Simulation summary

formula, system, method, remark, length of the new Ru-O bond in the product [Å]
OH-terminated amorphous Ta2O5 (4.7 OH nm⁻²), "reaction O-H* + Ru(acac)3 → O-Ru(acac)2* + Hacac (Ru(acac)3 = tris(acetylacetonato)ruthenium), 1.27 nm² cell", r2SCAN+rVV10, one patch of a glass that a learned potential made; the slab has a lower form, 1.91
Cu2O(100) with 5.6×10¹⁴ cm⁻² bridging OH (copper native oxide model), "reaction O-H* + Ru(EtCp)2 → O-Ru(EtCp)* + EtCpH (Ru(EtCp)2 = bis(ethylcyclopentadienyl)ruthenium), 1.43 nm² cell", r2SCAN+rVV10, -, 1.96